{"compound": "Sr₁₆Ca₇AlTaW₇O₄₈", "space_group": "P1", "method": "r2SCANh", "ΔE vs. competing phases [meV atom⁻¹]": 22}
{"compound": "MgRu₈Ga₂₃", "space_group": "C2/m", "method": "r2SCAN", "ΔE vs. competing phases [meV atom⁻¹]": 20}
{"compound": "Ti₉C₇Bi₂", "space_group": "P3̄m1", "method": "r2SCAN", "remark": "with spin-orbit coupling", "ΔE vs. competing phases [meV atom⁻¹]": 74}
{"compound": "LiVO₃·H₂O", "space_group": "P2₁/m", "method": "r2SCAN+rVV10", "ΔE vs. competing phases [meV atom⁻¹]": 14}
{"compound": "TlCu₆Pd₂₅S₁₄", "space_group": "Cm", "method": "r2SCAN", "ΔE vs. competing phases [meV atom⁻¹]": 36, "E_coh [eV atom⁻¹]": 3.99, "density of states at the Fermi level [per eV per atom]": 0.31}
{"compound": "NaSr₄O₄F", "space_group": "I4/m", "method": "r2SCAN", "ΔE vs. competing phases [meV atom⁻¹]": 49}
{"compound": "CeThO₄", "space_group": "P3̄m1", "method": "r2SCAN+rVV10", "ΔE vs. competing phases [meV atom⁻¹]": 70}
{"compound": "CaSnSe₂", "space_group": "I4₁/amd", "method": "r2SCAN+rVV10", "remark": "with spin-orbit coupling", "ΔE vs. competing phases [meV atom⁻¹]": 41}
{"compound": "Rb₂Na₄Ba₆Sr₃Te₁₂", "space_group": "P3̄m1", "method": "vdW-DF-cx", "ΔE vs. competing phases [meV atom⁻¹]": 48}
{"compound": "Ca20Si8O33(CO3)3", "space_group": "P1", "method": "r2SCAN", "ΔE vs. competing phases [meV atom⁻¹]": 45, "E_coh [eV atom⁻¹]": 6.13}
{"compound": "Cs₂Ba₄CuZn₄Ge₄Si₂₅", "space_group": "I4̄", "method": "r2SCAN", "ΔE vs. competing phases [meV atom⁻¹]": 24, "density of states at the Fermi level [per eV per atom]": 0.27}
{"compound": "MgTa₂O₄", "space_group": "Pnnm", "method": "r2SCAN", "remark": "with spin-orbit coupling", "ΔE vs. competing phases [meV atom⁻¹]": 53}
{"compound": "Mn₂AuInTe₂O₁₂", "space_group": "P1̄", "method": "r2SCAN+U", "remark": "with spin-orbit coupling", "ΔE vs. competing phases [meV atom⁻¹]": 46}
{"compound": "Ti(SO4)(OH)2", "space_group": "P-1", "method": "r2SCAN", "ΔE vs. competing phases [meV atom⁻¹]": 37}
{"compound": "MgUHf22O24N16", "space_group": "Pm", "method": "r2SCANh", "ΔE vs. competing phases [meV atom⁻¹]": 50}
{"compound": "Na₈Ti₈S₃₁", "space_group": "P1", "method": "r2SCAN+rVV10", "ΔE vs. competing phases [meV atom⁻¹]": 23}
{"compound": "BaCd₄Al₁₂Se₉S₁₂", "space_group": "Cmm2", "method": "r2SCAN+rVV10", "ΔE vs. competing phases [meV atom⁻¹]": 48}
{"compound": "barium metavanadate (BaV₂O₆)", "space_group": "Pbcn", "method": "r2SCAN", "ΔE vs. competing phases [meV atom⁻¹]": 57}
{"compound": "BiSb₂AsO₆", "space_group": "P1̄", "method": "r2SCAN", "ΔE vs. competing phases [meV atom⁻¹]": 26}
{"compound": "AgBiCu₂₃As₇S₃₂", "space_group": "P4̄2m", "method": "r2SCANh", "ΔE vs. competing phases [meV atom⁻¹]": 17}
{"compound": "NaLi2BO3", "space_group": "P21/m", "method": "r2SCAN", "ΔE vs. competing phases [meV atom⁻¹]": 21}
{"compound": "NaAg₃Bi₃AuCr₁₆O₅₆", "space_group": "I4", "method": "r2SCAN", "ΔE vs. competing phases [meV atom⁻¹]": 15}
{"compound": "CrZr₃₁O₁₅N₃₃", "space_group": "P1", "method": "r2SCAN", "ΔE vs. competing phases [meV atom⁻¹]": 34}
{"compound": "Rb5Li4CuMg2Zn3TeS9", "space_group": "Imm2", "method": "r2SCAN+rVV10", "ΔE vs. competing phases [meV atom⁻¹]": 25}